the reaction Rh(MeCp)(chd)* → Rh(MeCp)* + chd* on Rh(211) precovered with 1.7 (MeCp) per nm² (1.78 nm² cell, chd: 1,3-cyclohexadiene) was studied in harmonic transition-state theory on optB88-vdW//rev-vdW-DF2 (remark: the same calculation in rev-vdW-DF2 missed its lab check on clean surfaces' barriers; the layer has a lower arrangement that the search missed; DFT didn't follow the whole path; may be too fast, as any rise to the separated fragments isn't counted), where its log10 of the reaction probability per collision from the gas (300 °C, if the layer doesn't block it) equals 0.0. Within harmonic transition-state theory on rev-vdW-DF2, the reaction AlH3(N(CH3)3)* → AlH3* + N(CH3)3* on Mo(110) precovered with 3.6 N(CH3)2 per nm² (1.12 nm² cell) (remark: this method missed its lab check on clean surfaces' barriers; the layer rearranges into a higher form than its reference, and a lower one may exist; no saddle, and the path may rise further; may be too fast, as any rise to the separated fragments isn't counted) is found to have a log10 of the reaction probability per collision from the gas (300 °C, if the layer doesn't block it) of 0.0. Within harmonic transition-state theory on RPBE//rev-vdW-DF2, the reaction NiCp(NO)* → Ni(Cp)* + NO* on Al/Ni-terminated NiAl(110) precovered with 22.4 Ni per nm² (0.94 nm² cell) (remark: the surface itself rearranges; the layer rearranges into a higher form than its reference, and a lower one may exist; may be too fast, as any rise to the separated fragments isn't counted) is found to have a log10 of the reaction probability per collision from the gas (300 °C) of 0.0. Within harmonic transition-state theory on rev-vdW-DF2, the MoO2Br2* → MoO2Br* + Br* step on Si-terminated t-MoSi2(112) at a CH3 precoverage of 6.5 nm⁻² (1.24 nm² cell) (remark: this method missed its lab check on clean surfaces' barriers; the layer has a lower arrangement that the search missed; the saddle has no imaginary mode on a rigid slab; the surface itself rearranges; the layer rearranges into a higher form than its reference, and a lower one may exist; may include a further rebuilding of the surface; may be too fast, as any rise to the separated fragments isn't counted) is found to have a log10 of the reaction probability per collision from the gas (300 °C, if the layer doesn't block it) of 0.0.